tetragonal MgZn5As4 (magnesium zinc arsenide) in I41cd, No. 110; r2SCAN+rVV10; bulk modulus K 61 GPa
cubic Mn3VS4 (manganese vanadium sulfide) in Pm-3m, No. 221; r2SCAN+rVV10; bulk modulus K 89 GPa
orthorhombic TlCu3S2 (thallium copper sulfide) in Pbcn, No. 60; r²SCAN; bulk modulus K 36 GPa
monoclinic Y4Ba4K8Se11SI3Br in P21/m, No. 11; r²SCAN; bulk modulus K 30 GPa
monoclinic Li-Ni-Ir-Zn compound Li3NiIr5Zn in Cm, No. 8; GGA-PBEsol; bulk modulus K 182 GPa
orthorhombic MgNbB4 (magnesium niobium boride) in Pmma, No. 51; r²SCAN; bulk modulus K 226 GPa
monoclinic AlVO4H2 in C2/m, No. 12; r2SCAN+rVV10; bulk modulus K 130 GPa
FeCrO3 in R3c; r2SCAN+U; bulk modulus K 224 GPa
triclinic Ni3Cu2P8 (nickel copper phosphide) in P-1, No. 2; r²SCAN; bulk modulus K 94 GPa
monoclinic Zn4Sn3TaN8 (zinc tin tantalum nitride) in Cm, No. 8; r²SCAN; bulk modulus K 144 GPa
rhombohedral BiSnPSe in R3m, No. 160; r²SCAN; bulk modulus K 40 GPa
Li3Mg2Cu3Ge2Si in Imm2; r2SCAN+rVV10; bulk modulus K 75 GPa